Compound; Space group; Functional; Computed energy band gap [eV]
Mg2Y intermetallic; #139; HSE; 0.00